{"compound": "alpha-quartz silicon dioxide", "space_group": "P3221, trigonal", "system": "Sc at the Si position, charge +1, spin 1, about C1 symmetry, nucleus: O with 2 Si at 1.61 Å, 2.57 Å from the atom with the most spin", "method": "hybrid DFT (HSE06)", "remark": "a lower, rearranged state exists", "¹⁷O isotropic hyperfine coupling constant [MHz]": -9.27, "electron–nuclear dipolar coupling constant T for ¹⁷O (A∥ = A_iso + 2T) [MHz]": -2.45, "¹⁷O quadrupole coupling constant [MHz]": -5.35, "ηQ": 0.27, "N↑ − N↓ in the atom's Voronoi cell [electrons]": 0.026, "net s-electron spin within the atom's projector augmented-wave sphere [electrons]": 0.002}